Calculated properties

r2SCAN run on GaN (space group F4̄3m, No. 216), tensile loading in the [110] direction, uniaxial stress state finished: energy relative to the unstrained structure at 30% tensile strain = 480.8 meV atom⁻¹, energy relative to the unstrained structure at 32.5% tensile strain = 527.6 meV atom⁻¹
r2SCAN run on amorphous Ga-Zn-O with Ga:Zn = 1:2, Zn atom (bonded to 4 O; 3.60 Å from the defect) at an O vacancy with one H 3.9 Å away (charge -1; as H on metal; the missing O was bonded to 1 Ga and 3 Zn; the metals nearest to the vacant site are Zn at 1.5 Å, Zn at 1.6 Å, Zn at 1.8 Å, Zn at 2.0 Å and Zn at 3.3 Å) (remark: such values missed their lab check; a learned potential made the glass; metals trap two of the electrons, and in HSE06 such forms are almost never as stable as charge +1) finished: ⁶⁷Zn NQCC (C_Q) = -22.0 MHz, asymmetry parameter η of the electric field gradient tensor = 0.64
rev-vdW-DF2 run on p(2×2)-O on Ru(0001) at a quarter monolayer in hcp hollows, band of the antisymmetric Ru-O stretch of O bonded to four Ru (the higher in wavenumber of 2 such; one mode per cell) at the reacting site after the step RuCp2 → Ru(C5H5)* + C5H5*, computational cell 1.0 nm² in area (remark: not checked against measurements; another conformer than in r2SCAN+rVV10; the product may have lower forms) finished: surface-normal component of the infrared intensity per cell = 0.3 km/mol
DD-PBE0 on HSE06 geometries run on 4H-SiC (space group P6₃mc, No. 186), F at the C position paired with vanadium at the Si position, 4H polytype, charge +2, spin 1, on the hexagonal site of C and the quasi-cubic site of Si, about C1 symmetry, nucleus: V with 3 C at 1.99 to 2.03 Å and 1 F at 2.06 Å, part of the defect and with the most spin finished: net spin within the atom's Voronoi cell = 1.867 electrons
r²SCAN+rVV10 run on copper (100) surface, bare before adsorption, with 23.7 × 10¹⁴ F atoms/cm² adsorbed, reaction HF(g) → F(surface) + 1/2 H2(g), periodic surface cell, 1.01 nm² in area (remark: this method missed its lab check; a rebuilt layer, which a real surface needn't reach) finished: mean energy of reaction for building up this coverage from zero = -0.09 eV
RPBE//r²SCAN+rVV10 run on adatom–rest-atom Si(111)(2×2) dosed from the pristine state to 3.9 adsorbed HBr per nm², periodic surface cell, 1.53 nm² in area (remark: a rebuilt layer, which a real surface needn't reach; r2SCAN+rVV10 missed its lab check on level shifts) finished: vacuum level offset between the modified and unmodified surfaces (modified minus unmodified), referenced to the bulk-like region of the slab = 0.31 eV
PBEsol + SOC + Landauer transport run on all-(111) fcc Ir/rock-salt TaN/fcc Ir junction with 7 atomic planes of N-terminated TaN, bottom-up layer order, 4:3:4 surface meshes in the common cell, largest strain 0.7%, in-plane misorientation of close-packed rows 30° between layers 1 and 2 and 30° between layers 2 and 3, crystal axes of the two leads aligned (remark: the same calculation in r2SCAN missed its lab check on sharp joins of pure metals; an idealized interface; a layer is distorted or partly rebuilt) finished: resistance-area product = 28.5 fΩ m², electron reflection coefficient R (mean) = 98.1 %, G/A (Landauer) = 0.03446 ×10¹⁵ S/m²
RPBE//rev-vdW-DF2 run on reaction Cu(Me-amd)* → Cu* + Me-amd* on Al-terminated θ-CuAl2(001) precovered with 6.2 C2H5 per nm², 1.46 nm² cell, Me-amd: N,N'-dimethylacetamidinate (remark: the surface itself rearranges; the layer rearranges into a higher form than its reference, and a lower one may exist; the layer has a lower arrangement that the search missed; the barrier may be far too high, as the path may not begin at the reactant's lowest pose; the saddle has no imaginary mode on a rigid slab; the reactant is unbound in this method, so this means little) finished: energy barrier for the surface reaction from the adsorbed initial state = 0.49 eV
harmonic transition-state theory on optB88-vdW//rev-vdW-DF2 run on the reaction Al(C2H5)2(acac)* → Al(C2H5)(acac)* + C2H5* on Al-terminated Ni2Al3(10-11), acac: acetylacetonate (remark: the same calculation in rev-vdW-DF2 missed its lab check on barriers) finished: log10 kf(200 °C) in s⁻¹ = 8.1, log10 kf(300 °C) in s⁻¹ = 8.7, log10 kf(400 °C) in s⁻¹ = 9.1, log10 of the backward rate constant in site⁻¹ s⁻¹ at 300 °C and unit coverages = 4.5, log10 of the reactive sticking coefficient at 300 °C = 0.0
LAK ΔSCF on r²SCAN geometries run on amorphous phase of In-Ga-Zn-O with 1:3:6 cation stoichiometry, metal with a share of the trapped electrons at an O vacancy holding one H (charge -1; with two electrons trapped on metals) (remark: not checked against measurements; a learned potential made the glass; most sites may ionize in a larger cell; some sites aren't minima in HSE06; some sites include a lasting rearrangement of the glass; most sites are probably less stable than at charge +1) finished: 1σ spread of the In 3d core-level binding-energy shift over 8 sites where that atom is In = 0.31 eV
r²SCAN on r²SCAN+rVV10 geometries run on amorphous Zn2SiO4, reaction Si-O + HCl → Si-Cl + H-O of one molecule with one Si-O bond, at one 1.63 Å bond picked as typical, with the attacked Si bonded to 4 O, and the leaving O to 1 Si and 2 Zn at angles of 122° and 129° to the bond (remark: the same calculation in r2SCAN+rVV10 missed its lab check on reaction energies; a learned potential made the glass; other bonds change too; the search is unsure in glasses with a metal; the molecule falls apart with no barrier) finished: energy of the product minus that of the free molecule plus the empty glass = 1.89 eV
transition-state theory on r²SCAN+rVV10 run on a single W adatom at an A step (with a square microfacet) of Ag(111) (remark: this method missed its lab check on barriers; the adatom is metastable, as it's lower once it enters or rearranges the surface; the prefactor is assumed, and may be tenfold off) finished: exchange rate per path for step descent at 25 °C = 3.3e+10 s⁻¹
PBEsol run on tetragonal (P42/nmc) HfO2 with La on 6.25% of the cation sites and compensating vacancies on 1.56% of the O sites, clamped to the polar phase's (111) plane at +3% biaxial strain, in its own lowest orientation, one quasi-random Hf30La2O63 cell (remark: not checked against measurements; the tetragonal cell is distorted, and is tetragonal only on average) finished: calculated energy band gap (counting any defect levels) = 4.24 eV
HSE06 run on m-HfO₂, Fe in an interstitial position, charge-state-specific ground-state geometry (remark: not checked against measurements) finished: defect relaxation volume in charge state +3 at EF = E_VBM = 7.8 Å^3, relaxation volume for q = +3, EF at the CBM = 8.0 Å^3
r2SCAN run on amorphous phase of In-Ga-Zn-O with 10:1:1 cation stoichiometry, In atom (neighbours O at 2.06, 2.10, 2.12, 2.15, 2.21 and 2.55 Å; nearest metal Zn at 2.92 Å; 7.58 Å from the defect) at an O vacancy holding one H (charge 0; as H on metal; the missing O was bonded to 3 In and 1 Ga; nearest metals Ga at 1.8 Å, In at 2.3 Å, In at 2.5 Å, In at 2.8 Å and In at 3.5 Å) (remark: not checked against measurements; a learned potential made the glass; it may ionize in a larger cell; this method's Ga and In couplings were 30 to 70% too small in two measured radicals; the isotropic part lacks core polarization; this form is never the stable one in HSE06) finished: ¹¹⁵In isotropic hyperfine coupling constant = 47.0 MHz, ¹¹⁵In HFCC (smallest-magnitude principal component) = 46.3 MHz, A_mid(¹¹⁵In) (hyperfine principal value of intermediate magnitude) = 46.4 MHz, principal ¹¹⁵In hyperfine coupling constant of greatest magnitude = 48.4 MHz
PBEsol ΔSCF on r²SCAN+rVV10 geometries run on α-cristobalite SiO2(101) with 4.9 single silanols per nm², C atom (in C5H5Mn; bonded to H, 2 C and Mn; one of 5 alike) of the adsorbed product of the step O-H* + MnCp2 → O-Mn(C5H5)* + CpH, coverage 0.61 per nm² (remark: not checked against measurements; the product may have lower forms) finished: carbon 1s core-electron binding energy shift (ΔCEBE) from C bonded to 4 H in gaseous CH₄ = -1.00 eV
rev-vdW-DF2 run on bare MgO(100), ordered monolayer of the carboxylic acid C7H6O2 (R-COOH → RCOO* + H*, R = phenyl, H* on a surface anion), 3.79 molecules per nm², 2 per cell (remark: this kind of calculation missed its lab check) finished: height of the monolayer's topmost atom above that of the uncoated surface, excluding hydrogen atoms = 6.8 Å
r²SCAN+rVV10 run on bare α-Al₂O₃ (0001) substrate, surface O atom (bonded to 3 Al, and to C of the adsorbate; level with the adsorbate-free surface's top heavy atom) beside intact adsorbed HCHO, coverage = 0.73/nm2 finished: distance from O to its nearest bonded Al neighbour = 1.87 Å, longest O-Al bond distance = 2.04 Å, O–C bond length to the adsorbate = 1.54 Å
DD-PBE0 on HSE06 geometries run on baddeleyite (ZrO₂), Sc at the Zr position paired with an O monovacancy, charge +2, spin 1/2, on the O site with 3 Zr at a mean 2.09 Å, about C1 symmetry, nucleus: Sc with 6 O at 2.04 to 2.17 Å, part of the defect, 2.17 Å from the atom with the most spin (remark: not checked against measurements; the sign means little, as η is near 1) finished: scandium-45 quadrupole coupling constant (QCC) = -29.7 MHz
RPBE ΔSCF on r²SCAN+rVV10 geometries run on pristine molybdenum (110) substrate, C atom (bonded to H and 2 C, and to Mo of the surface; C-C 1.44 to 1.46 Å, C-surface Mo 2.20 Å; one of 3 alike) of intact adsorbed PhSH, coverage = 0.89/nm2 (remark: not checked against measurements; at best metastable, as a reacted form is lower) finished: core-level C 1s binding-energy shift (relative to C bonded to H and 2 C in gaseous PhSH, a mean over 3 such atoms, after adding the adsorbate-free surface's work function) = -1.64 eV
r²SCAN with a full core hole run on amorphous phase of In-Ga-Zn-O with 3:1:2 cation stoichiometry, O atom (neighbours In at 2.08 Å (which has 5 O), In at 2.11 Å (4 O), In at 2.15 Å (5 O); 2.4 Å from the defect) at an O vacancy (charge 0; the missing O was bonded to 4 In; nearest metals In at 1.7 Å, In at 2.1 Å, In at 2.2 Å, In at 2.4 Å and Ga at 3.4 Å), 1 eV smearing, energy calibration from the experimental ZnO peak position (remark: not checked against measurements; a learned potential made the glass; includes a lasting rearrangement of the glass) finished: O K-edge XANES peak height (absolute cross section, peak 1 of 4) = 0.70 Mb, X-ray absorption cross-section σ at the 2nd of 4 O K-edge peaks = 0.72 Mb, O K-edge XAS peak height (absolute cross section, 3rd of 4 peaks) = 0.74 Mb, O K-edge XAS intensity at the top of peak 4 of 4 (as a cross section) = 0.42 Mb
LAK on r²SCAN geometries run on amorphous In-Ga-O with In:Ga = 2:1, In atom (bonded to 4 O and 1 H; to 5 O without the defect; 1.95 Å from the defect) at an O vacancy holding one H (charge +1; as H on metal; the missing O was bonded to 2 In and 1 Ga; nearest metals Ga at 2.0 Å, In at 2.1 Å, In at 2.2 Å, In at 3.4 Å and In at 3.6 Å) (remark: such values missed their lab check, which had only other elements; a learned potential made the glass; includes a lasting rearrangement of the glass) finished: QCC C_Q for In-115 = -134 MHz
PBEsol on HSE06 geometries run on sinoite (Si₂N₂O), Cr at the Si position, charge +1, spin 1/2, about C1 symmetry, nucleus: Cr with 1 O at 1.70 Å and 3 N at 1.75 to 1.77 Å, part of the defect and with the most spin finished: net spin within the atom's Voronoi cell = 0.939 electrons
harmonic transition-state theory on r²SCAN+rVV10//rev-vdW-DF2 run on cleavage reaction H₂O₂(a) → 2 OH(a) on the CO-covered Rh(111) facet (9.9 CO per square nanometre), slab area 1.01 × 10⁻¹⁴ cm² per cell (remark: the same calculation in rev-vdW-DF2 missed its lab check on clean surfaces' barriers; the slab's lower magnetic state isn't used) finished: log10 kf(200 °C) in s⁻¹ = 11.4, log10 kf(300 °C) in s⁻¹ = 11.5, log10 kf(400 °C) in s⁻¹ = 11.7, log10 of the backward rate constant in site⁻¹ s⁻¹ at 300 °C and unit coverages = -11.7
PBEsol on r²SCAN+rVV10 geometries run on rutile TiO2 with 3 B for Ti and 1 interstitial B in 16 formula units, lowest arrangement found, stress-free, space group P1, the ideal rutile cell's axes a ≤ b (remark: not checked against measurements; the rutile cell can't hold a distortion that may lower it) finished: mean O Born charge Z* parallel to a = -2.61 e, avg. O Born effective charge (BEC, bb component) = -2.70 e, mean oxygen Born dynamical charge along c = -3.05 e
HSE06 on r²SCAN geometries run on amorphous phase of In-Ga-Zn-O with 1:2:1 cation stoichiometry, O atom (bonded to 3 Ga; 2.92 Å from the defect) at an O vacancy holding one H (charge +1; as H on metal; the missing O was bonded to 1 In and 2 Ga; nearest metals Ga at 1.9 Å, In at 2.1 Å, Ga at 2.4 Å, Zn at 2.8 Å and In at 3.6 Å) (remark: such values missed their lab check; a learned potential made the glass) finished: ¹⁷O C_Q = 5.32 MHz
transition-state theory with Eckart tunneling on ωB97M-V//ωB97X-D3(BJ) run on exchange reaction SiHCl₂CH₂CH₃(g) + Zn(C₂H₅)₂(g) → SiHCl(CH₂CH₃)₂(g) + Zn(C₂H₅)Cl(g) (remark: not checked against measurements) finished: log10 rate constant (cm3 molecule-1 s-1, 100 °C, high-P limit) = -28.6, log10 rate constant (cm3 molecule-1 s-1, 200 °C, high-P limit) = -26.0, log10 rate constant (cm3 molecule-1 s-1, 300 °C, high-P limit) = -24.2, log10 rate constant (cm3 molecule-1 s-1, 400 °C, high-P limit) = -22.9
LC-ωPBE-D3(BJ)/SMD//B3LYP-D4 run on aqueous cleavage of the Si-Si bond of SiH(OSiH3)(SiH3)-SiH3 (a cluster model of silicon's native oxide) by F⁻ with NH4⁺, associative route in 1 M pre-associated etchant with 3 extra explicit solvent waters (remark: this method missed its lab check; the change with temperature is unreliable) finished: log10 of the pseudo-first-order Eyring rate constant per bond in s⁻¹ at 80 °C and 1 mol/L preassociated etchant = -2.0
TASK run on V_O + F near the interface of o-Hf₀.₅Zr₀.₅O₂(100) on amorphous SiO₂, 5.9 Å from interface 1, on the orthorhombic Hf₀.₅Zr₀.₅O₂ side (remark: one site in one model; shallow levels aren't counted) finished: thermodynamically stable charge state at EF = E_VBM of orthorhombic Hf₀.₅Zr₀.₅O₂ = 1 e, most stable charge state for EF at the conduction band minimum of orthorhombic Hf₀.₅Zr₀.₅O₂ = 0.00 e
HSE06 on r²SCAN+rVV10 geometries run on bilayer of GaSe-type GaInS2 (S-Ga-In-S from the bottom) on GaSe in AbbA CaaC stacking, stacking listed bottom to top, anions in uppercase, layers strained to a common in-plane lattice constant (remark: not checked against measurements) finished: calculated energy band gap = 2.26 eV
HSE06 run on V_O with 2 added F near the a-HfO₂/a-SiO₂ interface, depth in a-HfO₂ = 2.0 Å, relative to interface 1 (remark: one site in one model; this method missed its lab check) finished: isotropic O-17 hyperfine coupling constant of the atom with the largest spin density, charge state +1 = -84.1 MHz
r2SCAN run on amorphous phase of In-Ga-Zn-O with 2:1:2 cation stoichiometry, O atom (bonded to 2 In, 1 Ga and 1 Zn; 3.42 Å from the defect) at an O vacancy holding one H (charge -1; as H on metal; the missing O was bonded to 3 In and 1 Zn; nearest metals In at 1.8 Å, In at 2.2 Å, Zn at 2.2 Å, In at 2.3 Å and Zn at 3.7 Å) (remark: not checked against measurements; a learned potential made the glass; it may ionize in a larger cell; metals trap two of the electrons, and in HSE06 such forms are almost never as stable as charge +1; without the cell's charged background, about 0.2 eV higher per unit of positive charge; with the core hole its sign may differ) finished: O 1s XPS binding energy shift (initial-state approximation) referenced to the mean of all O sites in the defect-free film = -0.24 eV, ΔEB(O 1s, initial state) with respect to the same site in the defect-free cell = -0.01 eV